First-principles data

When AuZnRbS₂ [Cccm] is calculated with DFT-r2SCAN, the average volume per atom is 25.2 Å³ per atom. When SrSi₆N₈ [Imm2] is calculated with DD-r2SCANH with spin-orbit coupling, the excess of the smallest direct bandgap over the fundamental bandgap at the DD-r2SCANH level is 0.42 eV.